DFT results

Crystal; Space group; Case; Theory; Remark; ΔE_sub [eV]
GeIn2Na2Se6; #9; Al replacing Ge, 1 out of 4; MACE-MPA-0+D3(BJ) (machine-learned potential); -; -1.0
BaScB2O6; R-3; Si substituting for B, 1 in 8; r²SCAN; -; -1.6
TiMnO4; P21/c; N substituting for O (next to 1 Mn and 2 Ti), 1 in 24; PBEsol; -; 4.1
Cu3In4Ni5; #10; Ge replacing In (next to 3 Cu and 7 Ni), 1 out of 8; PET-MAD-S 1.6 (machine-learned potential); -; -0.5
CaFeRuSi2; #119; Cu replacing Fe, 1 out of 5; PBEsol; -; -0.1
chalcopyrite AgAlS2; -; Ir replacing Al, 1 out of 8; r2SCAN+D3(BJ)-ATM; -; 4.8
S8SnVW2; #8; Mo replacing W (site 1 of 2), 1 out of 4; rVV10; -; -0.2
Mg2Cd2SeTe3; R3m; In substituting for Cd (next to 4 Te), 1 in 8; WC; doubtful: it includes the strain energy of another functional's geometry; 0.7
GeLa2Zn3; #25; Hg replacing Zn (next to 2 Ge and 1 Zn), 1 out of 12; HSE06; -; 0.0
MoSe4V; #51; Bi replacing Se (next to 1 Mo and 2 V), 1 out of 16; HSE06; doubtful: it includes the strain energy of another functional's geometry; 1.6
wolframite-type GaTaO4; P2/c; Sc substituting for Ga, 1 in 4; MACE-MPA-0 (machine-learned potential); -; -4.5
GaInS2; #140; Hg replacing Ga, 1 out of 8; SOGGA11; doubtful: it includes the strain energy of another functional's geometry; 1.5
Al2Ga5P4Sb3; #8; Ge replacing Sb (site 2 of 3), 1 out of 9; PET-OMat-S (machine-learned potential); -; 0.2
NbPtRu2; #123; Ta replacing Nb, 1 out of 8; r2SCAN+rVV10; -; -0.2
Au4Ge3MgSr2; #115; Ni replacing Au (site 1 of 3), 1 out of 16; MACE-MPA-0 (machine-learned potential); -; 0.1
HfSe6SnZr; -; Ta replacing Zr in a sheet, 1 out of 4; r²SCAN; -; 2.0
CuGeO3; -; Cr replacing Cu in a sheet, 1 out of 6; optPBE-vdW; doubtful: it includes the strain energy of another functional's geometry; -2.5
BiO3Y; #15; Zn replacing Bi, 1 out of 8; PET-OMat-S (machine-learned potential); -; 0.9
AsCaCu; #194; Ge replacing As, 1 out of 8; r2SCAN+D3(BJ)-ATM; doubtful; 1.2
CeNi9Si2; #141; Co replacing Ni (12-fold site), 1 out of 18; r²SCAN; -; 0.5
Co2AlSi2; P-3m1; Zn substituting for Al, 1 in 9; MACE-MPA-0 (machine-learned potential); -; 0.9
PtSSe; -; Br replacing Se in a sheet, 1 out of 12; AM05; doubtful: it includes the strain energy of another functional's geometry; 0.9
Pt2S2Se4Ti; #164; Cl replacing Se (site 1 of 2), 1 out of 16; PET-MAD-S 1.6 (machine-learned potential); doubtful: it includes the strain energy of another functional's geometry; 0.1
CuIn4Mg; #140; Au replacing Cu, 1 out of 4; r2SCAN+SOC; doubtful: it includes the strain energy of another functional's geometry; -0.9
Hf2S5TaTe; #1; N replacing S (site 2 of 5), 1 out of 20; rVV10; -; 0.5
InGaSSe; C2/m; As substituting for S, 1 in 6; r2SCAN+D3(BJ); -; 2.1
NiSi2; #225; Co replacing Si, 1 out of 32; LDA; doubtful: it includes the strain energy of another functional's geometry; -0.7
HfMgZnZr; #99; W replacing Hf, 1 out of 8; BLYP; doubtful: it includes the strain energy of another functional's geometry; 0.9
GaIr2Ni5; #69; Zn replacing Ga, 1 out of 4; PBEsol; -; 0.6
CoCuIn2; #123; Au replacing Cu, 1 out of 8; r²SCAN; -; -0.2
AgBSe2; -; Ga replacing B in a sheet, 1 out of 8; HSE06; -; -1.0
Cu2GaZr; #225; Hg replacing Ga, 1 out of 8; r2SCAN+D3(BJ)-ATM; doubtful; 0.5